First-principles data

formula & symmetry & system & method & d_min(O-B) [Å] & O–vacancy distance (vacancy on the nearest ideal B site) [Å] \\
\hline
TiB2 & P6/mmm & O trapped at a vacancy of B, O next to 1 B & r²SCAN & 1.39 & 0.64 \\